ωB97M(2)//PBE0-D3(BJ) predicts that the gas-phase reaction RuO2 → RuO + O (remark: not checked against measurements; far from the other functionals; spin-orbit coupling is treated only roughly) has a reaction enthalpy at 298 K of 569.2 kJ/mol. harmonic transition-state theory on optB88-vdW//rev-vdW-DF2 gives the reaction cyclo[CH(SiCl3)CHCHCHCH]* → (Cp)* + SiCl3* on Si-terminated MnP-type RhSi(011) (axes b < a < c) (remark: the same calculation in rev-vdW-DF2 missed its lab check on barriers) a log10 of the forward rate constant in s⁻¹ (200 °C) of -1.3, a log10 of the forward rate constant in s⁻¹ (300 °C) of 1.5, a log10 of the forward rate constant in s⁻¹ (400 °C) of 3.5, a log10 of the backward rate constant in s⁻¹ (300 °C, per site at unit coverages) of -3.0 and a log10 of the reaction probability per collision from the gas (300 °C) of -2.8. ωB97M-V without VV10//ωB97X-D3(BJ) predicts that gaseous H2NCH2CH2NH2 (name: ethylenediamine) has a dipole moment of 1.93 D and a mean static electronic polarizability of 6.99 Å³. B3LYP-D4/C-PCM gives the second intermediate in the aqueous cleavage of the In-O bond of In(OH)2(H2O)-OIn(OH)2(H2O) (a cluster model of In2O3) by oxalic acid (3 further explicit waters, etchant at 1 mol/L, a path on which the metal first binds the new group; at this point: with the bond whole and a new group other than water on the metal) a In-O distance (bond to the leaving group) of 2.189 Å. r2SCAN+rVV10//rev-vdW-DF2 gives CNH2(a) → CNH(a) + H(a) on the W(110) facet (remark: the same calculation in rev-vdW-DF2 missed its lab check) an activation barrier from the adsorbed reactant of 1.19 eV. r2SCAN gives an O atom (neighbours Ga at 1.89 Å (which has 4 O), In at 2.20 Å (5 O), In at 2.27 Å (6 O), In at 2.34 Å (6 O); 3.32 Å from the defect) at an O vacancy holding one H (charge 0; as H on metal; the missing O was bonded to 1 In and 2 Ga; nearest metals Ga at 1.9 Å, In at 2.1 Å, Ga at 2.1 Å, Ga at 3.1 Å and Ga at 3.6 Å) in amorphous In-Ga oxide (In:Ga = 1:5) (remark: a learned potential made the glass; this form is never the stable one in HSE06) a net s spin on the atom (in its PAW sphere) of 0.006 electrons and a net p spin on the atom (in its PAW sphere) of 0.045 electrons. r2SCAN+rVV10 predicts that a free-standing (110) film of 6 cation layers cut from tetragonal (P42/nmc) Hf0.5Zr0.5O2 (indexed on a 3.6 × 3.6 × 5.2 Å cell, Hf and Zr in alternate planes, at +1.5% biaxial strain, bare, held to its symmetry) (remark: not checked against measurements; keeps its phase only while its symmetry is held) has an effective coordination number in cation layer 1 (counted from the surface, mean of both faces) of 5.0, an effective coordination number in cation layer 2 (counted from the surface, mean of both faces) of 6.0 and an effective coordination number in cation layer 3 (counted from the surface, mean of both faces) of 6.3. rev-vdW-DF2//r2SCAN+rVV10 predicts that the reaction 1/2 N2(g) → N(surface) on bare buckled-dimer Ge(100), p(2×2) cell, following nitrogen adsorption to 6.3 × 10¹⁴ cm⁻² (1.28 nm² cell) (remark: r2SCAN+rVV10 missed its lab check on metals; a rebuilt layer, which a real surface needn't reach) has a mean reaction energy (from zero up to this coverage) of 0.17 eV and a mean reaction energy (from 3.1 per nm² up to this coverage) of 0.19 eV.